interstitial O2 in low-density a-InGaZnO4 (4.75 g/cm³), charge -2, as a peroxide ion, with O bonded to In at 2.12 Å, and O bonded to In at 2.15 Å, In at 2.16 Å; DFT (r2SCAN) (remark: a learned potential made the glass; in a larger cell the conduction band may take its electrons); O–O bond length: 1.474 angstrom; wavenumber of the highest harmonic normal mode of the defect in a frozen host: 888 cm⁻¹; ⟨q_Bader⟩ of those O atoms: -0.69 e
O interstitial in amorphous In-Ga-O (In:Ga = 3:1), charge 0, as a peroxide ion, with O bonded to Ga at 1.96 Å, In at 2.20 Å, and O bonded to Ga at 1.88 Å, In at 2.56 Å; DFT (r2SCAN) (remark: a learned potential made the glass); O–O bond length: 1.488 angstrom; wavenumber of the highest harmonic normal mode of the defect in a frozen host: 878 cm⁻¹; ⟨q_Bader⟩ of those O atoms: -0.71 e